Within ωB97X-D3(BJ), gaseous TiBrI3 is found to have a dipole moment of 0.37 D.

gaseous MoO2(C2H5)2 was studied in ωB97X-D3(BJ), where its dipole moment equals 4.09 D.

Within rev-vdW-DF2, gaseous C6H17BClN (SMILES CC[N+]([BH2-]Cl)(CC)CC) (from the P21 crystal, 2 f.u. per primitive cell) is found to have a dipole moment of 6.20 D, a lowest harmonic wavenumber of 34 cm-1, a mean B-Cl bond length of 1.874 Å and a mean B-N bond length of 1.641 Å.

gaseous Os(C14H15)(C5Me5) (C14H15 has SMILES Cc1c2c(c(C)[c-]3cccc13)CCC2) (from a hypothetical P-1 polymorph, 2 formula units per primitive cell, isotypic with the Ru analogue) was studied in rev-vdW-DF2, where its dipole moment equals 0.86 D, its lowest harmonic wavenumber equals 12 cm-1 and its mean Os-C bond length equals 2.203 Å.

gaseous W(SiCl2CH3)(CH3)5 was studied in ωB97X-D3(BJ), where its dipole moment equals 3.35 D.

gaseous Ir(N(CH3)2)Cl2 was studied in ωB97X-D3(BJ), where its dipole moment equals 5.69 D.

gaseous Mg(OH)(hfac) (name: (hexafluoroacetylacetonato)(hydroxo)magnesium) was studied in ωB97M-V without VV10//ωB97X-D3(BJ), where its dipole moment equals 0.93 D.

gaseous WH3Cl3 was studied in ωB97X-D3(BJ), where its dipole moment equals 0.54 D.

gaseous Sn(GeH2CH3)(CH3)3 was studied in ωB97X-D3(BJ), where its dipole moment equals 0.76 D.

gaseous Ti(C12H14NO)2(NMe2)2 (C12H14NO has SMILES CC([O-])=CC(C)=Nc1ccc(C)cc1) (from a hypothetical P21/c polymorph, 4 formula units per primitive cell, isotypic with the Hf analogue) was studied in rev-vdW-DF2, where its dipole moment equals 2.66 D, its mean Ti-O bond length equals 1.955 Å and its mean Ti-N bond length equals 2.110 Å.